PdAu2In (space group F-43m) / hybrid DFT (HSE06) / formation energy -0.4 eV/atom
Hf3In (space group Pm-3n) / LAK / calculated band gap 0.0 eV
Heusler Co2FeSn (space group Fm-3m) / DFT (PBEsol) / mean atomic volume 13 Å^3/atom
MgCd2ZnSe4 (space group R3m) / SevenNet-0 (machine-learned potential) / formation energy -0.8 eV/atom